{"compound": "amorphous SiO2 surface with OH at an areal density of 4.1 nm⁻²", "system": "O atom (in C3H9O3Si; bonded to C and Si; one of 2 alike) of the adsorbed product of the step O-H* + SiPh(OMe)3 → O-Si(OMe)3* + C6H6, adsorbate coverage of 0.69 per nm²", "method": "HSE06 ΔSCF on r²SCAN+rVV10 geometries", "remark": "not checked against measurements; one small patch, and a learned potential made the glass; the surface is metastable, as it has a lower form; the product may have lower forms", "core-level O 1s binding-energy shift (relative to O bonded to C and Si in gaseous SiPh(OMe)3) [eV]": 0.37}
{"compound": "reaction Al(CH3)2Br(a) → Al(CH3)2(a) + Br(a) on Al-terminated γ-TiAl(110)", "method": "harmonic transition-state theory on r²SCAN+rVV10//rev-vdW-DF2", "remark": "the same calculation in rev-vdW-DF2 missed its lab check on barriers; the slab's lower magnetic state isn't used", "lg(k_fwd/s⁻¹) at 200 °C": 9.8, "lg(k_fwd/s⁻¹) at 300 °C": 10.7, "lg(k_fwd/s⁻¹) at 400 °C": 11.3, "log10 of the reactive uptake coefficient per gas-surface collision at T = 300 °C": 0.0}